crystal & space group & system & method & remark & defect formation energy [eV] \\
\hline
Ga$_4$Cu$_3$IrSr$_2$ & P$\bar{4}$m2, No. 115 & neutral Cu-on-Ga antisite defect (site 3 of 3), 30-atom host supercell, chemical potentials taken from the elemental phases & BEEF-vdW & doubtful: it includes the strain energy of another functional's geometry & 1.0 \\
Sn$_3$NiIr$_2$Sc$_3$ & P31m, No. 157 & neutral Sn vacancy, 27-atom host supercell, chemical potentials taken from the elemental phases & AM05 & doubtful: it includes the strain energy of another functional's geometry & 3.1 \\